β-Si3N4(0001) slab capped with 6.0 NH2/nm² and 6.0 NH/nm², etch step (*N)2ZrF2 + HF(g) → (*N)ZrF3 + *NH (HF breaking the Zr-N back bond; once the site has reacted with 1 HF; Zr in place of the reacting Si atom; the site also has a dative bond to *NH; the site also has a dative bond to *NH2), 1.50 nm² cell by r2SCAN+rVV10 -> ΔE_ZPE of adsorption into the pre-reaction state 0.04 eV, zero-point term in the energy of reaction, referenced to the separated reactants 0.11 eV